Simulation summary

[r²SCAN] In3Al2P3As2 (Imm2), -2% biaxial strain in the (001) plane: computed E_gap = 1.28 eV
[HISS] Ti3STe5 (P3m1): computed E_gap = 0.00 eV